Computed values

PtGa (001) surface (P2₁3), 7.5 Å thick film by r2SCAN => E_surf 1.12 J/m²
TiVGe2Si2 (F222), (110) surface, 4.2 Å film by r2SCAN (remark: doubtful: it includes the strain energy of another functional's geometry) => E_surf 1.33 J/m²
ZrTi2N3 (P-3m1), (10-10) surface, 10.6 Å film by r2SCAN => E_surf 2.66 J/m²
Ta2AsP (Imm2), (010) surface, 10.2 Å film by PBE (remark: doubtful: it includes the strain energy of another functional's geometry) => E_surf 2.62 J/m²
Hf₂TiCN₂ (010) surface (Imm2), 9.0 Å thick film by PBE => E_surf 1.42 J/m²
InCu₃O₂ (100) surface (P2), 13.6 Å thick film by MACE-MPA-0+D3(BJ) (machine-learned potential) => E_surf 0.77 J/m²
rock-salt rubidium hydride (110) surface, 12.6 Å thick film by PBE+D4 => E_surf 0.33 J/m²
ordered ZnS₀.₅Te₀.₅ (11-20) surface (P3m1), 6.1 Å thick film by PET-MAD-S 1.6 (machine-learned potential) => E_surf 0.30 J/m²
MnZnSe₂ (10-10) surface (P-3m1), 9.8 Å thick film by PBEsol => E_surf 0.50 J/m²
rubidium hexafluorostannate (10-10) surface (P-3m1), 16.1 Å thick film by CHGNet 0.3.0+D3(BJ) (machine-learned potential) => E_surf 0.27 J/m²
rock-salt SnSe (Fm-3m), (001) surface, 9.0 Å film by r2SCAN => E_surf 0.26 J/m²
PbCdSTe (R3m), (11-20) surface, 8.5 Å film by PET-MAD-S 1.6 (machine-learned potential) => E_surf 0.22 J/m²
CeAgSb2 (P4/nmm), (100) surface, 4.4 Å film by PET-OMat-S (machine-learned potential) => E_surf 0.61 J/m²
PdNiSi2 (P4mm), (110) surface, 6.8 Å film by PBE (remark: doubtful: it includes the strain energy of another functional's geometry) => E_surf 0.94 J/m²
titania-II (100) surface (Pbcn), 6.8 Å thick film by Buckingham (force field) => E_surf 2.42 J/m² [experiment: TiO2 (rutile, P42/mnm): mean surface energy = 2.2 J/m² (anhydrous surface)]
CdHg₂Te₃ (11-20) surface (P3m1), 4.6 Å thick film by PET-OMAD-S (machine-learned potential) => E_surf 0.17 J/m²
Tl₂ZnGeSe₄ (100) surface (I-42m), 11.9 Å thick film by PBEsol => E_surf 0.20 J/m²
W3Ge2Si4 (Fmm2), (100) surface, 6.9 Å film by PBE (remark: doubtful: it includes the strain energy of another functional's geometry) => E_surf 2.03 J/m²
In₂NAs (11-20) surface (P3m1), 3.9 Å thick film by PET-OMat-S (machine-learned potential) => E_surf 0.21 J/m²
zinc-blende gallium(III) arsenide (110) surface (F-43m), 4.0 Å thick film by revTPSS (remark: doubtful: it includes the strain energy of another functional's geometry) => E_surf 0.49 J/m² [experiment: surface energy = 0.87 J/m² ((110) face, fracture energy, fracture experiments)]
zinc silicon nitride (11-20) surface (R3m), 9.3 Å thick film by MACE-MPA-0 (machine-learned potential) => E_surf 0.94 J/m²
NbPt₂Al₃ (110) surface (Pmc2₁), 3.7 Å thick film by MACE-MPA-0 (machine-learned potential) => E_surf 1.76 J/m²
W₂MoSi₆ (110) surface (C2/m), 8.5 Å thick film by revPBE (remark: doubtful: it includes the strain energy of another functional's geometry) => E_surf 2.20 J/m²
ZrSiC₂ (11-20) surface (P3m1), 8.3 Å thick film by PBEsol => E_surf 1.30 J/m²